Computed values

compound  space group  method  E$_{form}$ [eV atom⁻¹]
AgPbPuO5  C2/c  r2SCAN  -1.7